beta-YF3, Ni-for-Y substitution; DFT-r2SCAN (remark: this charge state isn't settled); d_NN(Ni–F) at q = -3 1.81 Å; distance of the Ni atom from the lattice site, charge -3 1.63 Å